First-principles data

Task: estimate the RPBE result for the arsenic dangling bond with two Ga back-bond neighbors near the interface between Al₂O₃ and As-terminated GaAs(001) (0.7 Å into the GaAs from interface 1, the upper As-terminated (001) face of GaAs against Al2O3, total charge 0, reaction: among the atoms of As• + HF, a step that breaks As-As, O-Al and F-H and forms As-H, As-As and Al-F) (remark: one path at one site in one model; a more direct path may be much lower; may include a change elsewhere in the stack; not checked against measurements).
Answer: relative energy of the transition state (zero: separated neutral dangling bond and HF gas molecule) 0.55 eV